First-principles data

crystal, space group, system, functional, result
Ag2HgSnS4, No. 121, electrons in the conduction band, HSE06 with spin–orbit coupling, Seebeck coefficient at 300 K and a carrier concentration of 1e+18 cm⁻³ -241 uV/K; Seebeck coefficient at 300 K and a carrier concentration of 1e+19 cm⁻³ -88 uV/K; Seebeck coefficient at 300 K and a carrier concentration of 1e+20 cm⁻³ -26 uV/K
breyite (CaSiO3), P-1, electrons, HSE06 with spin–orbit coupling, Seebeck coefficient at 900 K and a carrier concentration of 1e+18 cm⁻³ -544 uV/K; Seebeck coefficient at 900 K and a carrier concentration of 1e+19 cm⁻³ -348 uV/K; Seebeck coefficient at 900 K and a carrier concentration of 1e+20 cm⁻³ -164 uV/K